According to hybrid DFT (HSE06), magnesium incorporated on the manganese sublattice (MgMn) in CrMnAs (chromium manganese arsenide) in P4/nmm, #129 (sublattice concentration 1/8) has a DOS near E_F (about ±0.4 eV) of 0.202 states/eV per atom, a spin polarisation in the vicinity of the Fermi level of -8.14 %, a net spin magnetic moment per cell of 4.884 μ_B and a maximum local spin moment of 4.073 μ_B.
According to DFT (r2SCAN), zinc incorporated on the aluminum sublattice (ZnAl) (2-fold site) in BaNi2Al9 intermetallic in P6/mmm, #191 (sublattice concentration 1/18) has a length of lattice vector a of 7.896 Å, a cell parameter along the c axis of 3.954 Å, a mean dopant–neighbour distance over the 2 closest atoms of 2.314 Å and a relative change in volume per atom of -0.268 %.
At the r2SCAN+D3(BJ) level, WSSe in Pmma, #51 shows a formation energy of -0.81 eV per atom.
At the hybrid DFT (HSE06) level, the (110) surface of ordered PdIn0.5Ga0.5 in P4/mmm, #123 (4.3-Å-thick slab) shows a work function Φ of 4.55 eV.